Calculated properties

r2SCAN+rVV10 run on Al2SiTe6 in C2/c finished: V/N = 36.7 A^3/atom